DFT results

Compound  Theory  ΔEv (Al0.25Ga0.75N relative to GaN) [eV]  ΔEc (Al0.25Ga0.75N relative to GaN) [eV]
Al0.25Ga0.75N/GaN(0001) heterojunction  HSE06  -0.21  0.30